First-principles data

amorphous oxide with a metal composition of In:Ga:Zn = 2:3:1, O atom (bonded to 1 In, 1 Ga and 1 Zn; 3.68 Å from the defect) at interstitial H (charge +1; as a hydroxyl; nearest metals Ga at 2.5 Å, In at 2.7 Å, In at 2.9 Å, Zn at 3.1 Å and Ga at 3.1 Å) by HSE06 on r2SCAN geometries (remark: such values missed their lab check; a learned potential made the glass) -> electric quadrupole coupling constant C_Q of the O-17 nucleus 5.01 MHz
free-standing (100) slab of polar orthorhombic (Pca21) ZrO2 with 6 cation layers, Ba-doped in the outermost cation plane, 1 Zr replaced and 1 O removed per 1×2 cell of 51 Å², no adsorbates, polar axis c by PBEsol on r2SCAN+rVV10 geometries (remark: the same calculation in r2SCAN+rVV10 missed its lab check; the doped film is only metastable) -> E_seg of Ba referenced to the middle of the film, negative = favorable -2.459 eV per Ba
the reaction CH2CCH* → CHCCH* + H* on Ir(100) by harmonic transition-state theory on r2SCAN+rVV10//rev-vdW-DF2 (remark: the same calculation in rev-vdW-DF2 missed its lab check on barriers) -> log10 of the forward rate coefficient in s⁻¹ at 200 °C 2.0, log10 of the forward rate coefficient in s⁻¹ at 300 °C 4.0, log10 of the forward rate coefficient in s⁻¹ at 400 °C 5.4, 300 °C reverse rate constant per site at unit coverages, log10(k/s⁻¹) 4.4
rutile TiO2, vanadium replacing Ti, charge -1, spin 1, about D2h symmetry, nucleus: Ti with 6 O at 1.92 to 2.02 Å, 3.54 Å from the atom with the most spin, mean of 4 alike by r2SCAN on HSE06 geometries -> spin-up minus spin-down electron count in the atom's Voronoi cell 0.024 electrons
reaction Ru(CH2CHCH2)2(cod)* + O* → Ru(CH2CHCH2)(CH2CCH2)(cod)* + OH* on Ru(0001) precovered with 7.5 O per nm², 1.59 nm² cell, cod: 1,5-cyclooctadiene by harmonic transition-state theory on optB88-vdW//rev-vdW-DF2 (remark: the same calculation in rev-vdW-DF2 missed its lab check on clean surfaces' barriers; may be too fast, as any rise to the separated fragments isn't counted) -> common logarithm of the rate constant of the forward reaction in s⁻¹ per site, at 200 °C and unit coverages -3.1, common logarithm of the rate constant of the forward reaction in s⁻¹ per site, at 300 °C and unit coverages -0.3, common logarithm of the rate constant of the forward reaction in s⁻¹ per site, at 400 °C and unit coverages 1.6
hydroxylated (0001) surface of α-Al2O3 with a bridging OH density of 15.3 nm⁻², Ru atom (in a molecule with no bond to the surface; bonded to 10 C) of intact adsorbed (benzene)(1,3-cyclohexadiene)ruthenium, 0.73 nm⁻² coverage by PBEsol ΔSCF on r2SCAN+rVV10 geometries (remark: its lab check passed, but had no case like this; its calibration, in a metal, may not carry over; less sure for a transition metal in a compound) -> EB(Ru 3d5/2) (adsorbate-free surface E_vac = 0, calibrated to one experimental line) 284.40 eV
I-doped CdTe (F-43m, 2.3×10²⁰ cm⁻³, 1.56% of Te sites substituted), ordered neutral dopants, r2SCAN+rVV10 lattice parameters of the pristine host, spin-orbit coupling neglected by LAK on r2SCAN geometries (remark: not checked against measurements) -> height of the Fermi level above the conduction band bottom for rigid-band doping of the pure crystal to the same free-electron density 0.747 eV, rigid-band DOS at EF of the host at the same n-type carrier concentration 7.1e+20 per eV per cm³
monoclinic HfO2 (P2_1/c), Pd replacing Hf, charge -3, spin 1/2, about C1 symmetry, nucleus: Hf with 7 O at 1.95 to 2.29 Å, 3.67 Å from the atom with the most spin by HSE06 (remark: hardly checked against measurements for such a metal; the isotropic part lacks core polarization) -> isotropic hyperfine coupling constant of ¹⁷⁷Hf 4.46 MHz, ¹⁷⁷Hf anisotropic hyperfine parameter b (A∥ = a + 2b) -0.36 MHz
a-InZnO (In:Zn = 5:1), O atom (bonded to 3 In; 3.11 Å from the defect) at interstitial H (charge +1; as a hydroxyl; nearest metals In at 2.6 Å, In at 2.7 Å, In at 2.7 Å, In at 2.8 Å and In at 2.8 Å) by r²SCAN (remark: not checked against measurements; a learned potential made the glass; without the cell's charged background, about 0.2 eV higher per unit of positive charge; with the core hole its sign may differ) -> initial-state ΔBE(O 1s) vs. the O mean in the defect-free film -0.30 eV, initial-state chemical shift of the O 1s XPS binding energy from the same atom's defect-free value -0.07 eV
monolayer MoSe2 with an adsorbed Ti_5 cluster, adsorption only, no surface reaction by r2SCAN+rVV10 (remark: this method missed its lab check; rests on an intact structure that is metastable against reacting with the surface) -> E(heaped or upright) − E(flat-lying) -0.41 eV
amorphous Ga-Zn oxide (Ga:Zn = 1:1), O atom (neighbours Ga at 1.90 Å (which has 4 O), Zn at 2.01 Å (4 O), Zn at 2.06 Å (4 O), Zn at 2.12 Å (4 O)), defect-free, quenched sample 8 by HSE06 ΔSCF on r2SCAN geometries (remark: not checked against measurements; a learned potential made the glass) -> core-electron binding energy shift ΔCEBE of O 1s from the O mean in the defect-free film 0.31 eV
bixbyite Y2O3, complex formed by Zr replacing Y and Ca replacing Y, defect charge -1, S = 1/2, Y positions (6 × O, d_avg = 2.28 Å) and (6 × O, d_avg = 2.28 Å), ~C1 point symmetry by DD-PBE0 on HSE06 geometries -> total spin population on the Ca atoms 0.00 electrons, total spin population on the O atoms 0.40 electrons, total spin population on the Y atoms 0.36 electrons, total spin population on the Zr atoms 0.23 electrons